First-principles data

gaseous GaH2(hmds)⁻, doublet, anion of: (bis(trimethylsilyl)amido)dihydridogallium by ωB97X-D3(BJ) -> r(Ga-H) (center to ligand) 1.622 angstrom, internuclear separation R(Ga–N) 1.985 angstrom, H–Ga–H angle 112 °, H-Ga-N bond angle (min.) 106 °, largest angle subtended at Ga by H and N 108 °